With WC, we obtain for SbO2 in No. 141 (remark: doubtful: it includes the strain energy of another functional's geometry) a relative energy E_rel (reference: C2/c structure) of 218.1 meV/atom. Calculations on SiO2 in I41/amd with DFT-PBE yield a relative energy E_rel (reference: C2/c structure) of 232.4 meV/atom. With SCAN, we obtain for AgSe in No. 66 (remark: doubtful: it includes the strain energy of another functional's geometry) a relative energy E_rel (reference: C2/c structure) of -6.71 meV/atom.